{"formula": "sphalerite (zinc sulfide)", "case": "Pd substituting for Zn", "xc": "r²SCAN", "remark": "the spin is unsure", "local magnetic moment on the Pd atom in charge state -1, within its PAW sphere [Bohr magnetons]": 0.60}